Crystal  Case  Functional  Remark  Result
ferroelectric Pca2_1 Hf0.5Zr0.5O2(111) film sandwiched between Ru(0001) electrodes under short-circuit conditions  6 cation planes thick, ordered alloy, hcp Ru strained to fit the film, abrupt single-domain model, polarization counted from cubic fluorite, with 1/2 O removed for each outermost cation at its top interface, polarized toward the top interface  TASK on r²SCAN+rVV10 geometries  not checked against measurements  out-of-plane electric field E_z inside the film (negative if antiparallel to P) -1.3 MV/cm
rhombohedral barium metatitanate  H interstitial  DD-RSH-CAM  a lower state may be missing; not checked against measurements  zero-phonon line for hole capture in charge state 0 3.86 eV; relaxation energy for hole capture in charge state 0 0.97 eV; average phonon energy ⟨ħω⟩ for hole trapping at a defect of charge 0 80 meV; HR factor S, lower limit (h⁺ capture, charge state 0) 12.1; ΔE_b (classical, nonradiative hole capture, q = 0) 2.16 eV; peak photon energy emitted if hole capture by the 0 charge state is radiative 2.89 eV
bare Mo(110) slab  reaction Mo(PhEt)2 → C16H19Mo* + H* (by C-H scission; Mo(PhEt)2 = bis(ethylbenzene)molybdenum) at a full inhibitor layer of bis(dimethylamino)dimethylsilane (bound by SiMe2(NMe2)2 → SiC6H17N2* + ½ H2; 2.0 per nm²), less one molecule per cell,, supercell area of 1.54 nm²  r²SCAN+rVV10  a spectator ligand has slipped on or left its metal  d_TS(C–H), reacting atoms 1.36 Å; d_TS(H–Mo), reacting atoms 2.19 Å; d_TS(C–Mo), reacting atoms 3.53 Å
Sc-substituted wurtzite GaN (41.7% cation-site substitution)  (0001) growth plane, -3% biaxial strain, disorder represented by a single quasi-random Ga28Sc20N48 supercell  PBEsol  not checked against measurements  cell parameter a 3.232 Å; c lattice parameter 5.360 Å